Task: estimate the DFT-r2SCAN result for Be<sub>2</sub>BPN<sub>4</sub> (010) (space group Pc).
Answer: surface formation energy 1.4 J/m^2